Relaxed structures from a DFT study of these cases:
- an O vacancy with added SH near the interface of amorphous Al2O3 on amorphous InGaZnO4
- an O vacancy near the interface of amorphous Al2O3 on amorphous InGaZnO4

They can include metastable forms and reference structures, such as a clean host or a free molecule. Learned potentials proposed many of the starting structures, and made any amorphous part.

A periodic cell (Al52Ga20HIn20O157SZn20, charge +5), relaxed in HSE06:
271
Lattice="11 0 0 0 11 0 0 0 25.6374" pbc="T T T"
O 0.218 9.92 0.235
Ga 8.307 3.693 0.302
O 7.532 9.476 0.296
O 5.513 7.178 0.354
In 2.566 3.958 0.48
Zn 6.883 0.246 0.704
Zn 3.546 0.557 0.665
Ga 5.663 5.345 0.989
O 8.909 5.307 1.019
In 10.897 6.135 1.113
In 3.509 7.506 1.095
O 1.36 7.722 1.129
In 9.379 9.091 1.058
O 5.922 3.307 1.172
O 3.819 5.381 1.346
O 9.123 2.653 1.622
Zn 0.02 2.905 1.633
O 0.429 0.968 1.737
O 3.107 2.225 1.657
O 3.268 9.916 1.705
Zn 1.401 9.674 1.815
O 0.886 4.53 2.184
O 5.78 0.346 2.396
Ga 5.751 2.179 2.541
O 9.599 7.529 2.51
O 8.729 10.623 2.455
O 6.348 5.716 2.775
Zn 8.38 5.82 2.848
Ga 10.297 0.356 3.017
O 4.28 7.766 3.067
Ga 2.841 2.078 3.438
Zn 8.831 2.934 3.488
O 0.301 9.751 3.457
In 4.199 9.949 3.542
O 7.11 2.188 3.805
Zn 4.934 4.795 3.836
O 1.019 6.77 3.77
O 4.579 2.779 3.87
Ga 10.66 7.995 3.948
Ga 1.308 4.935 3.958
In 7.307 10.97 4.082
O 9.292 4.633 4.212
Zn 2.846 7.182 4.235
O 1.631 3.076 4.331
In 5.993 7.423 4.288
O 2.894 0.509 4.431
O 10.073 1.5 4.442
O 5.929 9.485 4.53
O 3.185 5.256 4.571
O 7.848 7.001 5.037
Zn 1.443 10.157 4.982
O 2.895 8.907 5.111
Ga 5.824 2.568 5.391
O 6.161 4.396 5.456
O 8.622 10.082 5.478
Zn 0.146 2.942 5.604
O 10.601 8.192 5.758
O 6.646 1.031 5.918
O 0.839 4.915 5.921
In 8.257 5.1 5.899
O 5.019 6.945 6.133
In 2.792 4.102 6.326
In 9.705 0.552 6.368
Zn 2.92 0.989 6.472
O 4.26 2.478 6.559
In 8.607 8.281 6.572
Zn 0.259 6.576 6.67
O 0.69 10.76 6.665
In 3.773 8.351 6.904
O 9.817 2.584 7.024
O 1.626 2.475 7.081
Zn 5.685 5.453 7.231
O 4.157 10.522 7.24
O 9.37 6.366 7.336
In 6.38 10.872 7.545
O 1.697 7.723 7.614
O 7.435 4.438 7.739
Ga 0.753 9.319 7.798
O 7.044 8.921 7.888
O 4.004 4.569 8.037
O 8.44 0.455 8.086
In 8.109 2.569 8.433
Ga 4.441 2.662 8.473
O 6.098 1.833 8.636
In 0.313 2.969 8.64
O 10.116 9.094 8.661
Zn 8.601 5.51 8.946
O 4.056 8.409 9.002
Ga 3.766 10.398 9.061
O 5.86 6.184 9.24
O 1.905 9.875 9.246
O 3.329 1.324 9.317
O 9.527 3.802 9.527
Zn 2.243 7.739 9.644
In 6.136 8.186 9.589
O 10.812 1.289 9.829
Ga 4.406 5.245 9.792
O 1.722 3.843 9.947
O 5.487 10.37 9.918
In 9.315 10.859 9.88
Ga 10.045 7.918 10.129
Zn 1.477 0.464 10.163
O 8.445 7.003 10.212
O 4.556 3.469 10.331
O 0.57 6.961 10.42
Zn 6.148 1.294 10.538
O 8.081 1.452 10.575
O 3.27 6.304 10.824
Ga 2.928 2.748 10.922
O 9.813 9.386 11.304
In 9.475 2.725 11.444
In 1.139 5.243 11.479
O 2.154 1.28 11.737
Zn 4.688 10.243 11.837
O 3.095 9.107 11.885
Zn 7.985 6.241 11.952
Ga 4.115 7.462 12.042
O 5.71 8.458 12.022
O 5.165 1.058 12.178
O 5.908 5.828 12.152
O 0.064 3.653 12.251
O 8.396 4.4 12.319
O 2.777 3.889 12.542
O 10.135 1.156 12.898
Ga 0.955 1.214 13.123
S 5.737 4.576 13.051
Ga 9.768 8.94 13.093
H 2.28 3.313 13.18
O 8.258 7.804 13.181
Ga 2.101 9.131 13.428
O 0.472 8.198 13.535
O 0.7 5.576 13.644
O 3.415 7.012 13.625
Ga 6.075 1.165 13.703
Ga 6.635 8.509 13.743
Zn 3.62 5.072 13.821
O 7.638 2.066 13.857
Al 8.06 3.764 13.886
Al 0.142 3.962 14.043
O 1.5 10.752 14.063
O 6.381 10.317 14.223
O 1.259 2.596 14.279
O 6.694 4.896 14.394
O 9.529 9.928 14.585
O 9.546 3.636 14.78
Al 0.57 6.888 14.767
In 9.332 1.021 14.865
O 3.057 9.118 15.067
O 5.912 7.547 15.218
O 5.375 1.431 15.442
Al 3.577 7.46 15.483
O 4.117 5.708 15.651
O 1.943 6.707 15.801
Al 2.031 10.41 15.813
O 3.128 3.455 15.866
Al 5.835 5.694 15.889
O 10.257 7.25 15.874
Al 6.253 10.947 15.947
Al 1.473 2.499 16.111
O 0.69 4.241 16.107
Al 9.906 9.043 16.062
O 7.938 0.248 16.31
Al 2.413 5.043 16.314
O 2.369 1.019 16.357
O 10.648 1.843 16.404
Al 4.614 2.715 16.492
O 0.504 9.694 16.485
O 8.308 8.416 16.591
Al 9.902 3.509 16.654
O 5.833 4.051 16.738
O 5.512 9.661 16.801
O 8.863 4.992 16.887
Al 6.587 8.229 16.933
Al 8.921 6.742 16.966
O 8.172 2.677 17.237
O 6.839 6.38 17.244
O 3.99 7.624 17.376
Al 7.374 4.162 17.582
O 2.77 10.105 17.654
Al 7.966 1.072 17.872
O 4.316 1.939 18.016
O 2.559 5.201 18.043
Al 4.239 9.269 17.954
O 1.57 2.59 18.101
Al 2.674 1.04 18.236
Al 1.063 9.545 18.206
O 10.313 3.47 18.502
O 6.476 0.464 18.585
Al 2.896 6.842 18.558
O 1.496 7.878 18.648
Al 10.934 1.761 18.698
O 6.675 8.375 18.735
O 10.333 9.042 18.724
O 9.403 0.75 18.8
Al 1.2 4.261 18.78
O 8.979 6.771 18.83
O 0.958 0.225 18.855
O 0.113 5.677 18.923
Al 7.165 6.688 19.121
O 7.568 4.722 19.251
Al 9.488 4.926 19.283
Al 10.846 7.389 19.302
Al 5.148 1.413 19.538
O 4.564 9.405 19.666
Al 9.512 10.241 19.715
Al 6.349 9.844 19.875
O 3.395 0.788 19.955
O 3.584 6.681 20.171
O 6.031 2.791 20.435
O 6.045 6.278 20.395
O 0.451 1.929 20.474
O 1.875 4.229 20.463
O 8.008 10.024 20.475
Al 0.944 0.206 20.762
O 1.92 9.694 20.778
O 5.757 0.352 20.924
Al 6.148 4.543 20.855
O 9.718 4.774 20.999
O 0.044 7.412 21.043
Al 3.649 10.255 21.009
Al 2.954 5.422 21.214
Al 4.985 7.498 21.232
O 10.393 10.444 21.163
O 6.246 8.754 21.52
Al 1.27 2.97 21.565
O 4.397 4.494 21.723
Al 6.677 1.674 21.783
Al 1.599 8.173 21.807
Al 0.045 5.769 21.908
O 3.568 8.49 22.014
O 8.285 2.387 22.245
O 1.822 6.32 22.225
Al 7.636 9.637 22.164
O 7.167 4.837 22.333
Al 8.86 4.213 22.478
O 1.016 0.452 22.553
O 2.649 2.443 22.57
O 0.396 3.996 22.663
O 3.882 10.974 22.744
Al 4.144 3.252 22.94
Al 10.596 10.254 22.927
O 5.074 6.756 23.035
O 9.072 9.075 23.035
O 7.156 0.167 23.067
O 5.588 2.237 23.13
O 9.75 5.93 23.153
Al 2.472 0.825 23.336
O 0.747 8.859 23.296
Al 6.491 5.852 23.629
Al 5.407 0.045 23.683
Al 4.126 8.162 23.651
Al 8.628 1.637 23.839
Al 9.241 7.46 23.798
O 9.996 0.546 24.198
O 9.305 3.527 24.232
O 7.518 7.212 24.169
O 5.389 9.299 24.222
Al 0.075 3.921 24.363
O 4.068 3.478 24.685
O 2.83 8.104 24.792
O 2.133 0.494 24.985
Al 5.731 2.713 25.041
O 6.53 4.672 24.987
Al 1.017 8.41 25.027
O 7.494 2.009 25.188
O 0.991 5.142 25.217
Al 6.528 8.312 25.154
O 5.213 0.873 25.275
O 10.237 7.666 25.252
O 0.623 2.58 25.354
Al 0.429 0.754 25.5

A periodic cell (Al52Ga20HIn20O157SZn20, charge +4, net moment 1 μB), relaxed in HSE06:
271
Lattice="11 0 0 0 11 0 0 0 25.6374" pbc="T T T"
O 0.223 9.91 0.23
Ga 8.312 3.691 0.286
O 7.539 9.469 0.289
O 5.526 7.176 0.362
In 2.562 3.941 0.478
Zn 6.871 0.233 0.698
Zn 3.546 0.55 0.668
Ga 5.658 5.335 0.987
O 8.911 5.302 1.017
In 10.901 6.125 1.104
In 3.514 7.503 1.089
O 1.362 7.713 1.116
In 9.383 9.082 1.056
O 5.906 3.295 1.173
O 3.813 5.378 1.322
O 9.108 2.651 1.621
Zn 0.006 2.888 1.624
O 0.412 0.955 1.734
O 3.089 2.21 1.667
O 3.27 9.908 1.709
Zn 1.403 9.663 1.813
O 0.881 4.507 2.171
O 5.78 0.331 2.387
Ga 5.756 2.162 2.542
O 9.598 7.518 2.505
O 8.738 10.602 2.466
O 6.346 5.691 2.776
Zn 8.384 5.8 2.851
Ga 10.304 0.336 3.035
O 4.282 7.751 3.057
Ga 2.835 2.047 3.453
Zn 8.824 2.909 3.492
O 0.311 9.733 3.46
In 4.191 9.93 3.559
O 1.021 6.751 3.731
O 7.11 2.155 3.813
O 4.577 2.748 3.87
Zn 4.944 4.764 3.855
Ga 1.297 4.915 3.945
Ga 10.668 7.973 3.94
In 7.314 10.952 4.093
O 9.285 4.609 4.215
Zn 2.85 7.149 4.219
O 1.622 3.054 4.338
In 6 7.399 4.273
O 2.885 0.479 4.444
O 10.073 1.482 4.458
O 3.177 5.225 4.546
O 5.945 9.457 4.501
O 7.852 6.971 5.037
Zn 1.448 10.127 4.999
O 2.887 8.862 5.107
Ga 5.795 2.522 5.409
O 6.159 4.347 5.46
O 8.642 10.079 5.491
Zn 0.121 2.941 5.614
O 10.6 8.16 5.746
O 6.625 0.992 5.931
O 0.818 4.914 5.892
In 8.264 5.074 5.914
O 5.007 6.896 6.094
In 2.764 4.066 6.298
In 9.709 0.548 6.406
Zn 2.868 0.943 6.583
O 4.218 2.436 6.551
In 8.614 8.264 6.57
Zn 0.255 6.562 6.691
O 0.711 10.742 6.689
In 3.77 8.288 6.903
O 9.773 2.596 7.029
O 1.569 2.496 7.106
Zn 5.67 5.413 7.213
O 4.178 10.428 7.199
O 9.366 6.35 7.361
O 1.688 7.696 7.631
In 6.373 10.837 7.569
O 7.428 4.43 7.741
Ga 0.758 9.302 7.84
O 7.044 8.877 7.869
O 3.961 4.549 7.992
O 8.423 0.448 8.11
Ga 4.376 2.614 8.476
In 8.08 2.565 8.461
O 6.064 1.84 8.65
In 0.258 3.014 8.667
O 10.098 9.094 8.66
Zn 8.552 5.517 8.977
O 4.086 8.356 9.001
Ga 3.792 10.309 9.032
O 3.284 1.189 9.118
O 5.821 6.132 9.192
O 1.909 9.818 9.28
O 9.474 3.81 9.574
In 6.191 8.119 9.597
Ga 4.322 5.249 9.728
Zn 2.226 7.739 9.69
O 10.854 1.268 9.757
O 5.518 10.343 9.89
In 9.342 10.893 9.908
O 1.627 3.946 9.979
Zn 1.567 0.534 10.058
Ga 9.979 7.942 10.143
O 8.361 7.039 10.23
O 4.396 3.448 10.279
O 0.501 6.984 10.443
Zn 6.143 1.254 10.53
O 8.076 1.473 10.578
O 3.247 6.314 10.801
Ga 2.79 2.927 11.045
O 9.79 9.408 11.317
In 9.38 2.766 11.543
In 0.985 5.299 11.555
O 2.152 1.346 11.694
Zn 4.713 10.223 11.836
O 3.123 9.079 11.867
O 5.918 5.856 12.049
Ga 4.162 7.424 12.02
O 5.737 8.461 12.024
Zn 7.968 6.288 12.066
O 5.176 1.044 12.171
O 0.065 3.591 12.287
O 8.467 4.478 12.394
O 2.654 3.992 12.634
S 5.66 4.419 12.655
O 10.122 1.129 12.882
Ga 0.946 1.229 13.087
Ga 9.78 9.002 13.123
O 8.264 7.879 13.211
H 2.192 3.39 13.285
Ga 2.124 9.128 13.405
O 0.481 8.226 13.548
O 3.472 6.973 13.601
Ga 6.098 1.206 13.691
O 0.48 5.612 13.656
O 7.635 2.15 13.81
Zn 3.815 5.039 13.808
Ga 6.628 8.535 13.772
Al 8.004 3.902 13.982
O 1.549 10.771 14.012
Al 0.103 3.955 14.095
O 6.392 10.355 14.217
O 1.237 2.581 14.294
O 9.554 9.985 14.62
O 7.085 5.131 14.729
O 9.535 3.551 14.841
Al 0.555 6.915 14.792
In 9.32 1.097 14.865
O 3.077 9.11 15.04
O 5.833 7.635 15.244
O 5.386 1.463 15.429
Al 3.664 7.455 15.438
O 4.18 5.692 15.639
O 1.989 6.693 15.734
Al 2.055 10.412 15.775
O 3.145 3.447 15.86
Al 5.918 5.67 15.87
O 10.263 7.281 15.923
Al 6.252 10.975 15.931
Al 1.496 2.498 16.121
O 0.708 4.24 16.093
Al 9.907 9.075 16.093
O 7.928 0.304 16.306
O 2.387 1.011 16.343
Al 2.458 5.048 16.282
O 10.677 1.832 16.475
Al 4.632 2.729 16.505
O 0.536 9.699 16.459
O 8.289 8.451 16.574
Al 9.919 3.5 16.695
O 5.807 4.055 16.828
O 5.519 9.715 16.827
Al 6.568 8.254 16.93
Al 8.881 6.761 16.96
O 8.963 5.003 17.066
O 8.192 2.703 17.279
O 6.883 6.407 17.258
O 4.01 7.632 17.372
Al 7.377 4.189 17.59
O 2.789 10.109 17.65
Al 7.973 1.091 17.885
O 4.336 1.905 18.008
O 2.564 5.209 18.018
Al 4.251 9.274 17.961
O 1.614 2.587 18.095
Al 2.694 1.028 18.224
Al 1.082 9.55 18.174
O 10.373 3.465 18.529
Al 2.903 6.848 18.537
O 6.504 0.473 18.629
O 1.504 7.889 18.633
Al 10.96 1.748 18.66
O 6.671 8.403 18.736
O 10.338 9.061 18.68
O 0.976 0.217 18.845
O 9.415 0.751 18.799
Al 1.204 4.263 18.759
O 0.131 5.696 18.911
O 8.982 6.821 18.851
Al 7.175 6.722 19.129
Al 9.494 4.952 19.215
O 7.544 4.743 19.274
Al 10.843 7.403 19.276
Al 5.154 1.417 19.543
O 4.573 9.41 19.679
Al 9.521 10.241 19.703
Al 6.36 9.866 19.875
O 3.404 0.792 19.961
O 3.586 6.691 20.157
O 6.033 2.798 20.435
O 1.881 4.232 20.448
O 6.054 6.309 20.403
O 0.469 1.915 20.461
O 8.022 10.024 20.479
Al 0.955 0.203 20.752
Al 6.189 4.56 20.814
O 1.934 9.696 20.783
O 5.759 0.359 20.947
O 9.714 4.793 20.955
O 0.05 7.432 21.02
Al 3.655 10.264 21.012
Al 2.962 5.424 21.194
Al 4.986 7.516 21.223
O 10.408 10.428 21.151
Al 1.273 2.972 21.543
O 6.248 8.77 21.533
O 4.405 4.502 21.713
Al 6.68 1.691 21.777
Al 1.603 8.171 21.793
Al 0.04 5.776 21.861
O 3.571 8.487 22.017
O 8.295 2.385 22.235
O 1.817 6.314 22.203
Al 7.645 9.643 22.165
O 7.182 4.834 22.32
Al 8.882 4.214 22.447
O 1.018 0.447 22.552
O 2.646 2.451 22.566
O 0.369 3.982 22.637
O 3.88 10.976 22.75
Al 4.149 3.26 22.927
Al 10.605 10.248 22.916
O 5.083 6.759 23.039
O 9.078 9.073 23.033
O 7.175 0.174 23.079
O 5.59 2.239 23.128
O 9.761 5.933 23.126
Al 2.471 0.832 23.335
O 0.752 8.85 23.29
Al 6.499 5.843 23.615
Al 4.135 8.163 23.649
Al 5.413 0.049 23.674
Al 8.617 1.62 23.827
Al 9.249 7.455 23.785
O 9.995 0.539 24.192
O 9.304 3.533 24.224
O 7.528 7.201 24.165
O 5.397 9.3 24.224
Al 0.075 3.913 24.344
O 4.064 3.47 24.677
O 2.837 8.105 24.789
O 2.133 0.496 24.985
Al 5.728 2.709 25.038
O 6.528 4.665 24.984
Al 1.021 8.402 25.018
Al 6.535 8.304 25.146
O 7.493 2.008 25.182
O 0.991 5.129 25.205
O 10.24 7.657 25.244
O 5.211 0.869 25.27
O 0.615 2.572 25.345
Al 0.425 0.745 25.494

A periodic cell (Al52Ga20HIn20O157SZn20, charge +6, net moment 1 μB), relaxed in HSE06:
271
Lattice="11 0 0 0 11 0 0 0 25.6374" pbc="T T T"
Ga 8.192 3.774 0.089
O 0.228 9.911 0.236
O 7.532 9.444 0.294
O 5.534 7.171 0.36
In 2.585 3.96 0.466
Zn 6.768 0.127 0.748
Zn 3.499 0.559 0.674
Ga 5.652 5.344 1.011
In 9.387 9.098 1.049
O 5.862 3.285 1.139
O 8.958 5.22 1.128
In 3.539 7.527 1.088
O 1.392 7.733 1.125
In 10.977 6.154 1.171
O 3.813 5.394 1.331
Zn 0.056 2.924 1.597
O 9.097 3.061 1.607
O 0.253 1.004 1.687
O 3.035 2.221 1.663
O 3.267 9.919 1.716
Zn 1.406 9.652 1.812
O 0.895 4.525 2.209
O 5.742 0.347 2.421
O 8.707 10.632 2.445
Ga 5.776 2.187 2.54
O 9.613 7.52 2.502
O 6.357 5.694 2.78
Zn 8.375 5.873 2.972
Ga 10.283 0.316 3.056
O 4.295 7.77 3.065
Ga 2.854 2.089 3.461
O 0.313 9.75 3.454
Zn 8.85 2.952 3.558
In 4.191 9.954 3.564
O 1.028 6.767 3.726
O 7.151 2.165 3.77
O 4.6 2.775 3.867
Zn 4.955 4.795 3.878
Ga 1.317 4.933 3.982
Ga 10.671 7.985 3.95
In 7.305 10.965 4.098
Zn 2.854 7.177 4.225
O 9.324 4.646 4.257
In 5.987 7.429 4.308
O 2.888 0.51 4.439
O 10.066 1.516 4.429
O 1.639 3.078 4.356
O 5.929 9.485 4.542
O 3.196 5.257 4.579
O 7.867 6.985 4.996
Zn 1.449 10.146 5.002
O 2.897 8.894 5.111
Ga 5.81 2.559 5.417
O 6.185 4.377 5.466
O 8.664 10.087 5.451
Zn 0.162 2.954 5.636
O 10.606 8.181 5.748
O 6.642 1.024 5.911
O 0.852 4.938 5.931
In 8.273 5.096 5.941
O 5.024 6.934 6.14
In 9.705 0.565 6.384
In 2.795 4.116 6.351
Zn 2.904 0.991 6.502
O 4.25 2.48 6.563
In 8.615 8.29 6.565
Zn 0.265 6.589 6.704
O 0.691 10.765 6.67
In 3.775 8.345 6.915
O 9.808 2.598 7.023
O 1.62 2.49 7.1
O 4.15 10.518 7.237
Zn 5.694 5.457 7.259
O 9.366 6.381 7.346
O 1.699 7.737 7.622
In 6.371 10.878 7.561
O 7.436 4.446 7.764
Ga 0.761 9.337 7.826
O 7.037 8.915 7.858
O 4.01 4.57 8.047
O 8.435 0.456 8.087
In 8.112 2.574 8.458
Ga 4.436 2.664 8.488
O 6.097 1.843 8.628
In 0.316 2.985 8.666
O 10.114 9.102 8.659
Zn 8.601 5.521 8.97
O 4.065 8.411 9.008
Ga 3.774 10.395 9.065
O 5.858 6.187 9.244
O 3.33 1.316 9.309
O 1.91 9.879 9.261
O 9.532 3.817 9.536
In 6.157 8.188 9.591
Zn 2.249 7.749 9.667
O 10.816 1.29 9.818
Ga 4.407 5.248 9.807
O 5.512 10.376 9.898
In 9.316 10.869 9.89
O 1.73 3.857 9.959
Ga 10.042 7.93 10.135
Zn 1.487 0.48 10.164
O 8.431 7.027 10.213
O 4.556 3.468 10.338
O 0.564 6.967 10.418
Zn 6.148 1.303 10.534
O 8.082 1.475 10.562
O 3.269 6.307 10.831
Ga 2.928 2.764 10.948
O 9.813 9.397 11.307
In 9.469 2.736 11.462
In 1.137 5.257 11.493
O 2.154 1.29 11.74
Zn 4.703 10.242 11.837
O 3.107 9.107 11.877
Zn 7.983 6.254 11.96
Ga 4.129 7.462 12.044
O 5.722 8.46 12.01
O 5.162 1.063 12.164
O 5.902 5.834 12.151
O 0.063 3.661 12.257
O 8.395 4.414 12.323
O 2.774 3.892 12.558
O 10.131 1.159 12.896
Ga 0.952 1.215 13.123
S 5.734 4.582 13.053
Ga 9.774 8.948 13.099
H 2.278 3.316 13.197
O 8.264 7.812 13.183
Ga 2.11 9.129 13.422
O 0.475 8.2 13.532
O 3.415 7.021 13.624
Ga 6.072 1.181 13.69
O 0.706 5.579 13.651
Ga 6.64 8.513 13.74
O 7.639 2.075 13.846
Zn 3.619 5.081 13.825
Al 8.058 3.775 13.889
Al 0.142 3.967 14.053
O 1.502 10.75 14.053
O 6.374 10.324 14.201
O 1.253 2.596 14.281
O 6.691 4.905 14.394
O 9.53 9.932 14.592
O 9.542 3.642 14.787
Al 0.573 6.895 14.771
In 9.325 1.023 14.866
O 3.065 9.123 15.062
O 5.915 7.554 15.215
O 5.369 1.437 15.426
Al 3.579 7.466 15.482
O 4.117 5.713 15.65
O 1.945 6.713 15.805
Al 2.034 10.412 15.801
O 3.126 3.457 15.865
Al 5.834 5.699 15.89
O 10.256 7.248 15.876
Al 6.241 10.945 15.919
Al 1.474 2.499 16.111
O 0.688 4.24 16.108
Al 9.91 9.042 16.068
O 7.918 0.254 16.304
Al 2.413 5.046 16.311
O 2.37 1.018 16.352
O 10.645 1.84 16.409
Al 4.611 2.716 16.486
O 0.513 9.691 16.476
O 8.31 8.419 16.592
Al 9.9 3.507 16.658
O 5.83 4.053 16.736
O 5.514 9.671 16.8
O 8.864 4.989 16.908
Al 6.588 8.236 16.927
Al 8.917 6.742 16.964
O 8.165 2.673 17.247
O 6.842 6.385 17.242
O 3.998 7.628 17.374
Al 7.366 4.158 17.585
O 2.776 10.108 17.656
Al 7.957 1.064 17.871
O 4.322 1.928 18.009
O 2.56 5.198 18.04
Al 4.245 9.271 17.953
O 1.572 2.583 18.099
Al 2.675 1.033 18.227
Al 1.069 9.542 18.194
O 10.315 3.464 18.502
Al 2.9 6.84 18.547
O 6.48 0.453 18.618
O 1.503 7.878 18.645
Al 10.931 1.754 18.687
O 6.674 8.382 18.732
O 10.334 9.036 18.702
O 9.4 0.741 18.792
Al 1.2 4.255 18.771
O 8.978 6.769 18.831
O 0.957 0.218 18.853
O 0.114 5.672 18.92
Al 7.168 6.699 19.115
O 7.551 4.72 19.258
Al 9.487 4.924 19.27
Al 10.85 7.386 19.287
Al 5.14 1.403 19.535
O 4.57 9.4 19.673
Al 9.513 10.229 19.698
Al 6.355 9.852 19.869
O 3.402 0.779 19.954
O 3.596 6.674 20.158
O 6.02 2.796 20.424
O 6.061 6.293 20.402
O 0.448 1.922 20.474
O 1.879 4.223 20.455
O 8.014 10.011 20.473
Al 0.935 0.201 20.756
Al 6.164 4.553 20.826
O 1.914 9.69 20.782
O 5.767 0.353 20.953
O 9.716 4.755 20.988
O 0.051 7.411 21.025
Al 3.634 10.244 21.003
Al 2.963 5.415 21.199
Al 4.983 7.506 21.21
O 10.389 10.428 21.151
O 6.242 8.758 21.529
Al 1.269 2.969 21.556
Al 6.663 1.702 21.748
O 4.406 4.487 21.716
Al 1.599 8.158 21.793
Al 0.052 5.765 21.882
O 3.567 8.478 22.003
O 1.831 6.314 22.21
Al 7.649 9.61 22.152
O 8.272 2.353 22.261
O 7.168 4.809 22.329
Al 8.867 4.183 22.462
O 0.999 0.437 22.557
O 2.646 2.431 22.565
O 0.405 4.002 22.656
O 3.86 10.953 22.744
Al 4.146 3.237 22.919
Al 10.601 10.23 22.908
O 5.086 6.752 23.038
O 9.081 9.067 23.032
O 7.192 0.139 23.107
O 5.572 2.181 23.13
O 9.782 5.958 23.126
Al 2.455 0.817 23.332
O 0.742 8.833 23.294
Al 5.396 0.031 23.649
Al 6.512 5.857 23.601
Al 4.129 8.157 23.636
Al 8.499 1.434 23.79
Al 9.274 7.463 23.79
O 9.961 0.5 24.19
O 9.296 3.643 24.209
O 7.546 7.201 24.161
O 5.399 9.289 24.209
Al 0.066 3.952 24.351
O 4.088 3.468 24.669
O 2.844 8.111 24.789
O 2.105 0.508 24.986
Al 5.687 2.62 25.048
O 6.596 4.717 25.017
Al 1.03 8.403 25.019
Al 6.535 8.29 25.128
O 7.487 2.009 25.171
O 1.001 5.139 25.241
O 5.193 0.821 25.276
O 0.576 2.58 25.322
O 10.238 7.639 25.279
Al 0.383 0.753 25.467
